When a Ga atom (bonded to 5 O; to 4 O without the defect; 3.64 Å from the defect) at an O vacancy (charge 0; the missing O was bonded to 3 Ga; nearest metals Ga at 1.4 Å, Ga at 1.7 Å, Ga at 2.3 Å, Ga at 3.3 Å and Ga at 3.4 Å) in amorphous Ga2O3 is calculated with LAK on r2SCAN geometries (remark: such values missed their lab check; a learned potential made the glass; includes a lasting rearrangement of the glass), the quadrupole coupling C_Q of ⁷¹Ga is -24.0 MHz. We ran r2SCAN on a Ga atom (bonded to 4 O; 3.63 Å from the defect) at an O vacancy (charge +2; the missing O was bonded to 2 Ga and 2 Zn; nearest metals Ga at 2.1 Å, Ga at 2.3 Å, Zn at 2.4 Å, Zn at 2.7 Å and Ga at 3.6 Å) in amorphous gallium-zinc oxide (2:1 Ga:Zn) (remark: not checked against measurements; a learned potential made the glass; without the cell's charged background, about 0.2 eV higher per unit of positive charge; with the core hole its sign may differ) and found that its initial-state Ga 1s binding-energy shift (relative to its element's mean in the defect-free film) is 0.46 eV and its initial-state Ga 1s binding-energy shift (relative to the same atom without the defect) is 0.64 eV. We ran r2SCAN on an In atom (with a share of the trapped electrons; neighbours O at 2.11, 2.25, 2.31 and 2.43 Å; nearest metal In at 2.78 Å; 1.88 Å from the defect) at an O vacancy (charge 0; the missing O was bonded to 3 In; nearest metals In at 1.9 Å, In at 2.0 Å, In at 2.5 Å, Zn at 3.0 Å and Zn at 3.1 Å) in amorphous indium-zinc oxide (2:1 In:Zn) (remark: not checked against measurements; a learned potential made the glass; with the core hole its sign may differ) and found that its initial-state In 1s binding-energy shift (relative to its element's mean in the defect-free film) is 0.62 eV and its initial-state In 1s binding-energy shift (relative to the same atom without the defect) is 0.31 eV. We ran HSE06 on r2SCAN geometries on an O atom (bonded to 1 In, 2 Ga and 1 Zn; 3.25 Å from the defect) at an O vacancy holding one H (charge -1; as H on metal; the missing O was bonded to 3 Ga; nearest metals Ga at 1.5 Å, Ga at 2.1 Å, Ga at 2.4 Å, Ga at 3.7 Å and Ga at 3.8 Å) in amorphous In-Ga-Zn oxide (In:Ga:Zn = 1:4:1) (remark: such values missed their lab check; a learned potential made the glass; metals trap two of the electrons, and in HSE06 such forms are almost never as stable as charge +1) and found that its quadrupole coupling C_Q of ¹⁷O is 3.20 MHz. We ran r2SCAN+rVV10 on the reaction O-Ti(NMe2)3* + H2O → O-Ti(NMe2)2(OH)* + HNMe2 (co-reactant's ligand exchange; following O-H* + Ti(NMe2)4 → O-Ti(NMe2)3* + HNMe2; the grafted Ti is bonded to one O and one OH of the surface) on hydroxylated hexagonal La2O3(0001), with 10.0 OH per nm² (1.20 nm² cell) (remark: this method missed its lab check on barriers; the barrier may be largely the molecule's release from another site) and found that its activation barrier (from the adsorbed state) is 0.17 eV, its transition-state energy (relative to the separated reactants) is -0.57 eV, its reverse barrier (from the adsorbed products) is 0.28 eV and its overall barrier (largest rise from any state to a later one, desorption included) is 0.23 eV. When a bilayer of GaSe-type GaInSe2 (Se-Ga-In-Se from the bottom) on GaSe-type GaInSe2 (Se-In-Ga-Se from the bottom) in AbbA BaaB stacking (bottom-up stacking notation, uppercase anions) is calculated with LDA (remark: not checked against measurements), the valence band maximum relative to the vacuum above is -5.883 eV and the conduction band minimum relative to the vacuum above is -4.740 eV. We ran PBEsol on HSE06 geometries on Be on Si's site next to Cl on C's site in 4H-SiC (P63mc) (4H polytype, charge 0, spin 1/2, on the hexagonal site of C and the quasi-cubic site of Si, about C1 symmetry, nucleus: Cl with 3 Si at 2.21 to 2.50 Å and 1 Be at 2.23 Å, part of the defect, 2.5 Å from the atom with the most spin) (remark: the sign means little, as η is near 1) and found that its quadrupole coupling eQVzz/h of ³⁵Cl is 16.1 MHz. When Cu substituting for Ga at the As core of the full 60° dislocation in GaAs (F-43m, no. 216) (Burgers vector 1/2⟨110⟩, line along ⟨110⟩, glide plane (111), core structure: glide set, with a 5/7 ring and a single period, one defect per 16.0 Å of line) is calculated with HSE06 on r2SCAN geometries (remark: the same calculation in r2SCAN missed its lab check in Si), the binding energy to the dislocation (positive if they attract, Fermi level 0.17 eV above the valence band) is 1.76 eV and the binding energy to the dislocation (positive if they attract, Fermi level 1.08 eV above the valence band) is 0.42 eV. When vacancy-mediated migration of Sb in Pd2Si (P-62m, no. 189) (Pd-site substitutional–vacancy pair, vacancy also on the Pd site) is calculated with RPBE on r2SCAN geometries (remark: not checked against measurements; the whole cell distorts, so it may depend on the cell's size; an upper bound; activation energies built on it missed their lab check), the migration barrier (within the (001) plane) is 1.15 eV, the upper bound on the migration barrier (in all three dimensions) is 2.29 eV and the top of the highest hop in which the guest moves (above the lowest guest-vacancy pair) is 1.14 eV. We ran RPBE on Al substituting for Si at the (101) twin boundary in C54 TiSi2 (1.24 solute atoms per nm², with a the shortest axis and c the longest) (remark: not checked against measurements) and found that its segregation energy from the same sort of site in bulk TiSi2 (negative if bound) (most stable site) is -0.24 eV. When polar o-ZrO2 co-doped with cation-site Al (6.25%) and anion-site H (3.12%) (zero stress, one Zr30Al2O62H2 SQS supercell, coherent switching path through the t-phase) is calculated with HSE06 on r2SCAN+rVV10 geometries (remark: not checked against measurements), the switching barrier is 40.2 meV per formula unit. We ran HSE06 on N on O's site next to a vacancy of Zn in InGaZnO4 (P2/m) (with its cations ordered, on the O site with 2 Ga + 2 Zn neighbours at a mean 1.99 Å, net spin 1 μB at charge +2 and 2 μB at charge +1, in a metastable form at charge +2) (remark: the same atoms are lower as another defect; the carrier changes its orbital on the way; such barriers missed their lab check, and real ones can be far lower) and found that its classical capture barrier from the configuration-coordinate curves (electron capture at charge +2) is 0.00 eV, its Marcus capture barrier (electron capture at charge +2) is 0.00 eV and its Marcus capture barrier (hole capture at charge +1) is 0.02 eV. When interstitial O in wurtzite GaN (P63mc) (charge -2, C3v symmetry, local vibrational mode: the 3rd highest of 3 found about its light atoms, degenerate, in a phonon gap) is calculated with PBEsol at r2SCAN's lattice (remark: its lab check passed, but had no case like this), the harmonic wavenumber is 409 cm-1. When the Hg_In defect in bixbyite In2O3 (Ia-3, no. 206) (charge 0, spin 1/2, on the In site with 6 O at a mean 2.19 Å, about C2 symmetry, nucleus: O with 1 Hg at 2.13 Å and 3 In at 2.19 to 2.23 Å, with the most spin, mean of 2 alike) is calculated with r2SCAN on HSE06 geometries, the quadrupole coupling eQVzz/h of ¹⁷O is -5.08 MHz and the net spin on the atom (in its Voronoi cell) is 0.197 electrons. When Ge-substituted wurtzite Zn0.67Mg0.33O (cation-site fraction 4.17%) with compensating cation vacancies (cation-site fraction 4.17%) (fully relaxed Zn28Mg16Ge2O48 supercell, one special quasi-random structure) is calculated with r2SCAN+rVV10, the effective coordination number of Zn is 3.9, the mean bond length of Zn is 1.968 Å, the effective coordination number of Mg is 4.0, the mean bond length of Mg is 1.962 Å, the effective coordination number of Ge is 3.9 and the mean bond length of Ge is 1.771 Å. When a heterobilayer of HfSSe over GaSe, AbbA BcA stacked, with the HfSSe layer's Se, Hf and S planes in that order going up (site order bottom to top, uppercase = anion, coherently strained layers) is calculated with LDA (remark: not checked against measurements), the interlayer spacing between the facing atomic planes is 2.994 Å, the electrostatic potential step (vacuum above minus below) is -44.4 mV, the interlayer shear mode of rigid layers is 15.5 cm-1 and the interlayer breathing mode of rigid layers is 29.4 cm-1. We ran r2SCAN on HSE06 geometries on the (Cl_O–F_O) defect complex in α-Al2O3 (-1 charge state, S = 1/2, symmetry close to C1) (remark: this charge is never the stable one) and found that its net spin on all the Al atoms is 0.69 electrons, its net spin on all the Cl atoms is 0.02 electrons, its net spin on all the F atoms is 0.05 electrons and its net spin on all the O atoms is 0.24 electrons. When Rh(Me-amd)(CO)2 adsorbed on Rh(111) precovered with 6.4 CH3 per nm² (1.57 nm² cell, Me-amd: N,N'-dimethylacetamidinate) is calculated with optB88-vdW//rev-vdW-DF2 (remark: the same calculation in rev-vdW-DF2 missed its lab check on clean surfaces; a ligand is bound by another atom than usual), the change in adsorption energy from the clean surface (positive if weaker) is 0.85 eV. We ran r2SCAN+rVV10 on Ca,W co-doped antipolar orthorhombic Pbca Hf0.5Zr0.5O2 with 3.12% Ca and 3.12% W on the cation sites (fully relaxed Hf15Zr15CaWO64 supercell, one special quasi-random structure) and found that its volume per cation site is 33.31 Å³. We ran HSE06 on defect complex of an oxygen vacancy and an added fluorine atom near the a-HfO2/a-SiO2 heterointerface (model 2) (0.3 Å into the a-HfO2 from interface 1) (remark: one site in one model; not checked against measurements) and found that its binding energy (positive if bound) relative to a free F atom (charge +1 before and after) is 6.75 eV and its binding energy (positive if bound) relative to a free F atom (Fermi level at the CBM of amorphous HfO2) is 3.82 eV. When In on Ge's site next to S on Ge's site in diamond-cubic Ge (Fd-3m) (at the measured lattice, charge 0, spin 1/2, about C3v symmetry, nucleus: Ge with 4 Ge at 2.45 to 2.46 Å, 2.45 Å from the atom with the most spin, mean of 6 alike) is calculated with r2SCAN on HSE06 geometries (remark: the cell is far too small for this state; sensitive to the k-mesh), the net spin on the atom (in its Voronoi cell) is 0.014 electrons. We ran rev-vdW-DF2 on the band of the O-H stretch of weakly hydrogen-bonded OH bonded to Si (the higher in wavenumber of 2 such; 2 modes per cell) at the reacting site before the step O-H* + SiMe3(NMe2) → O-SiMe3* + HNMe2 on α-cristobalite SiO2(101) with 4.9 single silanols per nm² (1.6 nm² cell) (remark: such values missed their lab check in r2SCAN+rVV10) and found that its harmonic wavenumber (intensity-weighted mean) is 3623 cm-1. When Mg-doped polar orthorhombic HfO2 (Pca2₁) with Mg on 6.25% of cation sites and charge-compensating vacancies on 3.12% of O sites (film orientation (001), -2% biaxial strain, single quasi-random Hf30Mg2O62 supercell, lowest unconstrained path located for switching 32 formula units) is calculated with LDA (remark: not checked against measurements), the switching barrier is 29.5 meV per formula unit. We ran rev-vdW-DF2 on gaseous AlC6H20PSi2 in the saturated vapor over solid Al3(C6H18PSi2)3H6 (C6H18PSi2 has SMILES C[Si](C)(C)[P-][Si](C)(C)C) (molecular crystal, space group P63) (remark: this method missed its lab check on differences between like compounds; melting and decomposition are ignored; this method overstates metal-organics' vapor pressures, on average over tenfold; this functional's sublimation energies depend on the pseudopotentials) and found that its mole fraction (at the temperature where the vapor pressure is 1 Torr) is 0.0017.